Calculated properties

1. α-Al2O3 [R-3c], C on O's site next to F on O's site, charge +1, spin 1, about C1 symmetry, nucleus: Al with 5 O at 1.85 to 1.99 Å and 1 C at 1.97 Å, 1.97 Å from the atom with the most spin: HSE06 (remark: the ground state is unsure; the isotropic part lacks core polarization) aluminum-27 A-tensor principal value closest to zero 7.55 MHz, intermediate-magnitude principal component of A(²⁷Al) 8.20 MHz, ²⁷Al principal hyperfine constant A$_{ii}$ (largest in magnitude) 20.7 MHz
2. AlN, nitrogen vacancy complexed with a germanium dopant on an aluminum site, charge -3, spin 1/2, about Cs symmetry, nucleus: Al with 3 N at 1.91 to 1.92 Å and 1 Ge at 2.37 Å, 2.37 Å from the atom with the most spin: HSE06 (remark: the isotropic part lacks core polarization) aluminum-27 A-tensor principal value closest to zero -19.8 MHz, intermediate-magnitude principal component of A(²⁷Al) -23.4 MHz, ²⁷Al principal hyperfine constant A$_{ii}$ (largest in magnitude) -24.2 MHz